Within DFT (LDA), the (010) surface plane of monoclinic Cu₂GaY₂ [C2/c, monoclinic] (t_film = 5.4 Å) is found to have a work function of 2.80 eV. Within HSE12, the (11-20) surface of ScVB4 [P6/mmm] (9.1 Å film) is found to have a density of states N(E) averaged over approximately EF ± 0.2 eV of 0.162 states/eV per atom.